DFT results

Cd3Al2Se6 (R3), on the lattice of Zn3Al2Se6
functional: GW (G₀W₀@r2SCAN)
computed E_gap: 2.8 eV

TlHBr2 (I4/mcm)
functional: PET-OMat-S (machine-learned potential)
remark: without LO-TO splitting
maximum zone-center phonon frequency (no LO-TO splitting): 831 cm⁻¹